Ru5Ni2Si4 in P3m1, on the lattice of Ru5Ni2Ge4 by PBEsol -> density of states within about 0.4 eV of the Fermi level 0.731 states/eV per atom, spin polarisation near the Fermi level -1.26 %, largest spin moment on one atom 0.222 μB
LiNbPt2 in P4/mmm, +2% biaxial strain in the (001) plane, other dimensions held by HSE06 -> calculated band gap 0.00 eV
ordered PbS$_{0.25}$Se$_{0.5}$Te$_{0.25}$ in Fmmm, no. 69 by HSE06 -> median energy of the optical transitions 2.905 eV
ordered Hf$_{0.25}$Zr$_{0.5}$Ti$_{0.25}$O$_{2}$ in I4/mmm, no. 139 by HSE06 -> calculated smallest direct gap 3.253 eV, median energy of the optical transitions 9.187 eV